Computed values

Nb3Pd (Pm-3n) / mBEEF / formation enthalpy -0.21 eV per atom
Y3InAg2 (P-3m1) / PET-OMAD-S (machine-learned potential) / formation enthalpy -0.42 eV per atom
GaAlNP (P3m1) / DFT (r2SCAN) / cell volume per atom 15.2 Å³ per atom
Ca2Rh3In (R-3m) / DFT (PBEsol) (remark: without LO-TO splitting) / highest optical phonon frequency at Γ 266 cm^-1
K2NaBi (F-43m), on the lattice of K2NaSb / hybrid DFT (HSE06) / ⟨dNN⟩ 3.519 angstrom / ⟨d⟩ from the Bi site to its 8 NNs 3.519 angstrom
Al4N3P (P-43m), +1.5% biaxial strain parallel to (001) / N12-SX / computed bandgap energy 0.47 eV
silver tetrathiophosphate (P-43m), +1% biaxial strain parallel to (111) / PET-MAD-S 1.6 (machine-learned potential) / lowest q = 0 optical phonon frequency ν_opt (minus sign if imaginary) 22.88 cm^-1
In3Ga5Sb8 (P3m1) / PET-OMat-S (machine-learned potential) (remark: without LO-TO splitting) / highest optical phonon frequency at Γ 202 cm^-1